tin monoxide (SnO) [No. 57], 2D sheet, number of layers: 1 | rev-vdW-DF2 | formation energy -1.35 eV/atom